Computed values

Formula; System; Functional; Remark; Result
O vacancy in amorphous In–Ga–Zn–O with a cation ratio In:Ga:Zn of 2:1:2; simulation cell of 161 atoms, sample ID 6; DD-PBE0 + transition-state theory with r²SCAN prefactors; "a learned potential made the glass; not checked against measurements; the highest saddle's energy is only estimated; corrected for the glass's own relaxation"; "log10 of the defect's diffusivity in cm²/s (at 300 °C, Fermi level at the conduction band minimum, with trapping at charge 0) -16.4; log10 of the defect's diffusivity in cm²/s (at 400 °C, Fermi level at the conduction band minimum, with trapping at charge 0) -14.3"
interstitial hydrogen in amorphous indium gallium zinc oxide (In:Ga:Zn = 4:1:1); simulation cell of 174 atoms, sample ID 3; r²SCAN + transition-state theory; "a learned potential made the glass; the activation energy is too high, to judge by measurements"; "log10 of the defect's diffusivity in cm²/s (charge +1, at 100 °C) -19.1; log10 of the defect's diffusivity in cm²/s (charge +1, at 200 °C) -15.3; log10 of the defect's diffusivity in cm²/s (charge +1, at 300 °C) -12.8; log10 of the defect's diffusivity in cm²/s (charge +1, at 400 °C) -11.1"
oxygen vacancy in amorphous InGaZnO₄ (cooling rate 270 K/ps); simulation cell of 168 atoms, sample ID 3; HSE06 + transition-state theory with r²SCAN prefactors; "a learned potential made the glass; not checked against measurements; corrected for the glass's own relaxation"; "log10 of the defect's diffusivity in cm²/s (charge +2, at 100 °C) -19.9; log10 of the defect's diffusivity in cm²/s (charge +2, at 200 °C) -16.0; log10 of the defect's diffusivity in cm²/s (charge +2, at 300 °C) -13.6; log10 of the defect's diffusivity in cm²/s (charge +2, at 400 °C) -11.9"
interstitial hydrogen in amorphous indium zinc oxide (In:Zn = 2:1); simulation cell of 168 atoms, sample ID 3; HISS + transition-state theory with r²SCAN prefactors; "a learned potential made the glass; the activation energy is too high, to judge by measurements"; "log10 of the defect's diffusivity in cm²/s (charge +1, at 100 °C) -25.9; log10 of the defect's diffusivity in cm²/s (charge +1, at 200 °C) -20.8; log10 of the defect's diffusivity in cm²/s (charge +1, at 300 °C) -17.5; log10 of the defect's diffusivity in cm²/s (charge +1, at 400 °C) -15.2"